YPd2Bi (space group P4/mmm), P4/mmm order with 67% unlike pairs by MGGAC (remark: doubtful) → density of states within about 0.4 eV of the Fermi energy 0.479 states/eV per atom
As1 Fe3 W2 (space group P6_3/mmc), using the W2Fe3P cell parameters by DFT-LDA → density of states within about 0.4 eV of the Fermi energy 1.312 states/eV per atom, spin polarization near the Fermi level -14.67 %, maximum local spin moment 0.389 μB
Ru3 Ti4 (space group R-3), using the Ti4Co3 cell parameters by GGA-PBEsol → density of states within about 0.4 eV of the Fermi energy 0.641 states/eV per atom
Al6 Ga2 Mn1 (space group P-62m), P-62m site ordering, fraction of unlike pairs = 0% by SOGGA → density of states within about 0.4 eV of the Fermi energy 0.413 states/eV per atom
Ga3Al3N4As2 (space group P3m1), on the lattice of Ga3Al3N4P2 by SCAN → density of states within about 0.4 eV of the Fermi energy 0.106 states/eV per atom
Hf7 P3 (space group P6_3mc) by r²SCAN+SOC → density of states within about 0.4 eV of the Fermi energy 0.740 states/eV per atom
FeCo2Ni9 (space group P4/mmm), at 4 GPa by r²SCAN+rVV10 → density of states within about 0.4 eV of the Fermi energy 1.056 states/eV per atom, spin polarization near the Fermi level -74.07 %, maximum local spin moment 3.121 μB
HfNi6Ge6 (space group P6/mmm), +1.5% biaxial strain in the (0001) plane, other dimensions held by r²SCAN+SOC → density of states within about 0.4 eV of the Fermi energy 0.558 states/eV per atom, strain energy 6.381 meV per atom, mean in-plane normal stress in the tension-positive convention 4.960 GPa
Rh4AuMg3 (space group I41/amd), at 10 GPa by DFT-LDA → density of states within about 0.4 eV of the Fermi energy 0.808 states/eV per atom
InBi (space group P2/m), P2/m order with 42% unlike pairs by r²SCAN → density of states within about 0.4 eV of the Fermi energy 0.474 states/eV per atom
Bi1 La2 Te1 (space group Cmme), (001) plane strained biaxially by +1.5% by HSE → density of states within about 0.4 eV of the Fermi energy 0.408 states/eV per atom, strain energy 4.817 meV per atom, mean in-plane normal stress in the tension-positive convention 1.432 GPa
Sr2YScAg4Zn4 (space group C2/m), +1.12% shear strain between [001] and [010] by GGA-PBEsol → density of states within about 0.4 eV of the Fermi energy 0.729 states/eV per atom, strain energy 0.140 meV per atom, shear stress 0.203 GPa
Ca2NiO3Br (space group P4/nmm) by rVV10 → density of states within about 0.4 eV of the Fermi energy 0.280 states/eV per atom, spin polarization near the Fermi level 37.94 %, VRH shear modulus G 33.02 GPa, polycrystalline Young's modulus (Hill) 83.07 GPa, C11 146.6 GPa, C12 65.23 GPa
Co2 Mo3 Ru10 Ta1 (space group I4/mmm), at 5 GPa by r²SCAN → density of states within about 0.4 eV of the Fermi energy 0.936 states/eV per atom
Mn2 Zn3 Zr1 (space group P4/mmm) by GGA-PBEsol → density of states within about 0.4 eV of the Fermi energy 0.670 states/eV per atom, maximum local spin moment 3.251 μB
Bi1 Te3 Y4 (space group P2/c) by DFT-LDA → density of states within about 0.4 eV of the Fermi energy 0.526 states/eV per atom